compound	symmetry	system	functional	remark	result
Li2TeI6	R-3	-	LDA	-	theoretical minimum direct band gap 1.845 eV
WUN4	P4/mmm	ε_biax = +1.5% in the (001) plane	HSE12	-	theoretical band gap 0.00 eV
C6H14O5	C2	pressure: 3 GPa	LDA	-	hole effective mass (harmonic mean over directions) 2.077 m0
C12H18Cd2Cl4N6Te2	P-1	-	rVV10	without LO-TO splitting	highest-frequency Γ mode without LO–TO splitting 3320 cm^-1
CdGe2	R-3m	-	HSE06	doubtful: it includes the strain energy of another functional's geometry	formation energy from the elements 0.26 eV/atom
W4Ge3Si5	Cm	-	LAK	-	mean density of states in a window of roughly ±0.4 eV centred on EF 0.114 states/eV per atom
Al5NiPt2Co2	Amm2	-	vdW-DF-cx	-	magnetization M 0.05 μ_B/atom
IrLa4O7	C2/m	pressure: 4 GPa	vdW-DF-cx	-	average volume per atom 14.8 A^3/atom